Simulation summary

hybrid DFT (HSE06) predicts that the fluorine-scandium pair (F_{O}–Sc_{Hf}) in ferroelectric orthorhombic HfO2 (charge -1, spin 1/2, on the O site with 3 Hf at a mean 2.10 Å, about C1 symmetry, nucleus: Hf with 6 O at 2.06 to 2.34 Å and 1 F at 2.32 Å, with the most spin) (remark: hardly checked against measurements for such a metal; this charge is never the stable one; the electron may be partly the host's own; the orbital term is left out, and may be large; the isotropic part lacks core polarization) has a ¹⁷⁷Hf principal hyperfine coupling constant (smallest in magnitude) of -1.66 MHz, an intermediate-magnitude principal value of the ¹⁷⁷Hf hyperfine tensor of -4.02 MHz and a ¹⁷⁷Hf A-tensor eigenvalue of largest magnitude of 15.2 MHz. hybrid DFT (HSE06) predicts that the aluminum-gallium pair (Al_{Zr}–Ga_{Hf}) in HfZrO4 (space group Pc, monoclinic) (polar orthorhombic phase, Hf and Zr in alternate (001) planes, charge -1, spin 1/2, about C1 symmetry, nucleus: Hf with 7 O at 2.02 to 2.27 Å, 3.23 Å from the atom with the most spin) (remark: this charge is never the stable one; the isotropic part lacks core polarization) has a ¹⁷⁷Hf principal hyperfine coupling constant (smallest in magnitude) of -1.70 MHz, an intermediate-magnitude principal value of the ¹⁷⁷Hf hyperfine tensor of -1.71 MHz and a ¹⁷⁷Hf A-tensor eigenvalue of largest magnitude of -1.81 MHz.